Simulation summary

| compound | space group | system | functional | remark | energy relative to the P-6m2 ordering with 30% unlike pairs [meV per atom] |
|---|---|---|---|---|---|
| ordered GaTe0.5Se0.5 | P-6m2, #187 | P-6m2 order with 5% unlike pairs | vdW-DF-C09 | doubtful: it includes the strain energy of another functional's geometry | -0.156 |